Mo (molybdenum) (Im-3m), in tension along [210], other stresses relaxed
functional: r2SCAN
remark: not checked against measurements
engineering tensile strain at the peak stress: 13.4 %

dissociative electron attachment to gas-phase AlCl(OH)2 producing AlCl(OH)⁻ and OH
functional: B2GP-PLYP-D3(BJ)//ωB97X-D3(BJ)
remark: not checked against measurements
thermochemical threshold energy at 0 K: 3.58 eV

Y-substituted Ga0.75Sc0.25N in the layered hexagonal phase, kept flat, with Y at 4.17% cation-site occupancy, stress-free, one quasi-random Ga34Sc12Y2N48 cell
functional: r²SCAN+rVV10
remark: not checked against measurements
lattice constant a: 3.444 Å
lattice constant c: 4.588 Å

amorphous indium-zinc oxide (1:2 In:Zn), H atom (neighbours Zn at 1.69 Å (which has 4 O), Zn at 1.80 Å (4 O); nearest O at 2.32 and 2.52 Å) at interstitial H (charge 0; as H on metal; nearest metals Zn at 1.7 Å, Zn at 1.8 Å, Zn at 2.9 Å, In at 3.1 Å and Zn at 3.2 Å)
functional: r2SCAN
remark: a learned potential made the glass; this form is never the stable one in HSE06
net s spin on the atom (in its PAW sphere): 0.131 electrons

reaction Ru(acac)3* + H* → Ru(acac)2* + Hacac* on Ru(0001), Hacac: acetylacetone (enol), acac: acetylacetonate
functional: rev-vdW-DF2
remark: this method missed its lab check; an adsorbed state has a lower form, perhaps behind a barrier; only an estimate, as no saddle converged
activation barrier from the separately adsorbed reactants: 0.97 eV

(101) surface of α-cristobalite SiO2 with a single-silanol density of 4.9 nm⁻², surface O atom (bonded to Si, and to Sb of the adsorbate; 0.1 Å below the adsorbate-free surface's top heavy atom) beside reacted Sb(NMe2)3 (turned into C6H19N3Sb (with H from the slab, on O)), coverage 0.61 per nm²
functional: r²SCAN on r²SCAN+rVV10 geometries
remark: other products may be lower; less sure, as electrons probably drifted into a level that the hole pulls down
Bader charge of O (with the core hole, counting its charge): -0.88 e

amorphous InGaZnO4 of low density (5.24 g/cm³), Zn atom (bonded to 5 O; 3.76 Å from the defect) at an O vacancy (charge 0; the missing O was bonded to 2 In and 1 Zn; nearest metals In at 1.6 Å, In at 1.7 Å, Zn at 2.2 Å, Ga at 3.2 Å and Zn at 3.3 Å)
functional: r2SCAN
remark: such values missed their lab check; a learned potential made the glass
quadrupole coupling C_Q of ⁶⁷Zn: -29.6 MHz
field-gradient asymmetry η: 0.24

a-Ta2O5 slab with 4.7 surface OH per nm², reaction O-H* + HfI4 → O-HfI3* + HI, 1.27 nm² cell
functional: optB88-vdW//r²SCAN+rVV10
remark: not checked against measurements; one patch of a glass that a learned potential made; the slab has a lower form
reaction energy (from the separated reactants to the adsorbed products): -2.23 eV
reaction energy (from the separated reactants to the separated products): -1.66 eV
desorption energy of the gaseous product: 0.57 eV